DFT results

1. amorphous indium zinc oxide with an atomic In:Zn ratio of 5:1, O atom (bonded to 2 In and 1 Zn at 1.93 to 2.13 Å), quenched sample no. 1, free of defects: r²SCAN (remark: such values missed their lab check; a learned potential made the glass) ¹⁷O quadrupole coupling constant (C_Q) 4.92 MHz, quadrupole asymmetry parameter η 0.46
2. a-In–Ga–Zn–O with cation ratio In:Ga:Zn = 5:1:3, O atom (bonded to 3 In and 1 Zn; to 3 In without the defect; 3.73 Å from the defect) at an O vacancy holding one H (charge -1; as H on metal; the missing O was bonded to 3 In and 1 Zn; nearest metals In at 1.7 Å, Zn at 2.1 Å, In at 2.5 Å, In at 2.6 Å and In at 3.4 Å): r²SCAN (remark: such values missed their lab check; a learned potential made the glass; it may ionize in a larger cell; metals trap two of the electrons, and in HSE06 such forms are almost never as stable as charge +1) ¹⁷O quadrupole coupling constant (C_Q) 2.34 MHz, quadrupole asymmetry parameter η 0.74